First-principles data

formula & system & method & remark & r(Mg_attacked–O_leaving) [Å] & d(Mg–O) between the attacked atom and the O from the molecule [Å] & r(O_mol···H_transferred) [Å] & internuclear distance r from the migrating H to the leaving-group O [Å] \\
\hline
amorphous CaMgSi2O6 & reaction Mg-O + H2O → Mg-OH + H-O of one molecule with one Mg-O bond, at one 2.1 Å bond picked for a low transition state, with the attacked Mg bonded to 4 O, and the leaving O to 1 Si, 1 Mg and 2 Ca at angles of 92°, 97° and 110° to the bond, in the product & r2SCAN+rVV10 & a learned potential made the glass; other bonds change too; the molecule falls apart with next to no barrier & 3.55 & 1.97 & 1.50 & 1.05 \\
amorphous MgAl2O4 & reaction Mg-O + H2O → Mg-OH + H-O of one molecule with one Mg-O bond, at one 2.14 Å bond picked for a low product, with the attacked Mg bonded to 5 O, and the leaving O to 2 Al and 2 Mg at angles of 106°, 116° and 130° to the bond, with the molecule beside it, before it reacts & r2SCAN+rVV10 & a learned potential made the glass; other bonds change too & 3.47 & 2.07 & 1.06 & 3.39 \\